First-principles data

SnZnCo₂ [P4/mmm] by DFT-PBEsol (remark: without LO-TO splitting) -> highest zone-center phonon frequency 227 cm⁻¹
Cd₂Pb₃Te₅ [C2/m] by DFT-PBE (remark: without LO-TO splitting) -> highest zone-center phonon frequency 105 cm⁻¹
PtCoSi₄ [R-3m] by MACE-MPA-0 (machine-learned potential) (remark: without LO-TO splitting) -> highest zone-center phonon frequency 357 cm⁻¹
MnNiS2 [R-3m] by PET-OMat-S (machine-learned potential) (remark: without LO-TO splitting) -> highest zone-center phonon frequency 274 cm⁻¹
AlGaTeO₆ [P-42₁m] by SevenNet-l3i5 (machine-learned potential) (remark: without LO-TO splitting) -> highest zone-center phonon frequency 757 cm⁻¹
ordered HgS₀.₅Se₀.₂₅Te₀.₂₅ [Cm] by Stillinger-Weber (force field) (remark: without LO-TO splitting) -> highest zone-center phonon frequency 334 cm⁻¹
TiScCN [R3m] by PET-OMAD-S (machine-learned potential) (remark: without LO-TO splitting) -> highest zone-center phonon frequency 701 cm⁻¹
PtSnS₄ [C2/m] by vdW-DF (remark: without LO-TO splitting) -> highest zone-center phonon frequency 309 cm⁻¹